First-principles data

At the r2SCAN meta-GGA level, S 2p in orthorhombic BiIn2S4 (Imma, orthorhombic) (reference: 2H-TaS2, in space group 194) shows a binding energy from the Fermi level of 161.93 eV, a binding energy shift of 1.12 eV, an initial state part of the shift of 1.35 eV and a screening part of the shift of -0.23 eV. According to r²SCAN + spin-orbit coupling, rhombohedral silver indium diselenide (AgInSe2) (R-3m, rhombohedral) (remark: The undoped crystal's own electrons and holes change the coefficient by 10 μV/K or more up to 10²¹ per cm³ at 300 K, up to 10²¹ at 600 K and up to 10²¹ at 900 K, and the second set's often at heavier doping and lower temperature too. Those values hang on the overlap, and on giving electrons and holes the same relaxation time. r2SCAN can close a real gap. HSE06 gives these bands a gap of 0.15 eV) has a undoped Seebeck coefficient (a, 300 K) of 20 μV/K, a undoped Seebeck coefficient (a, 600 K) of 22 μV/K, a undoped Seebeck coefficient (a, 900 K) of 19 μV/K, a undoped Seebeck coefficient (c, 300 K) of 51 μV/K, a undoped Seebeck coefficient (c, 600 K) of 63 μV/K and a undoped Seebeck coefficient (c, 900 K) of 62 μV/K.